According to DFT-PBEsol, W3SiO8 (Immm) (remark: doubtful: the cell and its end members may not have kept one structure) has an enthalpy of mixing ΔH_mix from the P42/mnm end members SiO2 and WO2 of 75.02 meV per atom.